Calculated properties

* BMg3N3 (P4/mmm): LDA lowest q = 0 optical phonon frequency ν_opt (minus sign if imaginary) 147.4 cm-1
* Cl2FRb (P4/mmm), -0.5% uniaxial deformation along [100]: PET-MAD-S 1.6 (machine-learned potential) lowest q = 0 optical phonon frequency ν_opt (minus sign if imaginary) 64.64 cm-1